Computed values

formula; space group; method; result
YScSe3; R3; r²SCAN+rVV10; "phonon free energy at 50 K 27 meV/atom; phonon free energy at 100 K 23 meV/atom; phonon free energy at 200 K 2 meV/atom; phonon free energy at 298 K -30 meV/atom; phonon free energy at 600 K -171 meV/atom; phonon free energy at 1000 K -418 meV/atom"
LaMn4Al8; I4/mmm; r2SCAN meta-GGA; "average phonon frequency of the La atoms 121 cm-1; average phonon frequency of the Mn atoms 205 cm-1; average phonon frequency of the Al atoms 253 cm-1"